Computed values

When the reaction Al-N + HF → Al-F + H-N of one molecule with one Al-N bond in AlN with an amorphous structure (at one 1.86 Å bond picked for a low product, with the attacked Al bonded to 4 N, and the leaving N to 4 Al at angles of 94°, 101° and 139° to the bond, in the product) is calculated with r²SCAN+rVV10 (remark: a learned potential made the glass; other bonds change too; the molecule falls apart with no barrier; the attacked bond doesn't fully break), the net charge on the attacked Al by Bader partitioning is 2.44 e, the net atomic charge of the leaving N from Bader analysis is -2.00 e, the q_Bader(F of the molecule) is -0.94 e and the partial charge (Bader) on the transferred H is 0.36 e.

We ran r²SCAN+rVV10 on the reaction Al-O + HF → Al-F + H-O of one molecule with one Al-O bond in amorphous HfAl2O5 (at one 1.84 Å bond picked as typical, with the attacked Al bonded to 6 O, and the leaving O to 3 Al at angles of 98° and 105° to the bond, before the molecule comes) (remark: a learned potential made the glass) and found that its net charge on the attacked Al by Bader partitioning is 2.52 e and its net atomic charge of the leaving O from Bader analysis is -1.65 e.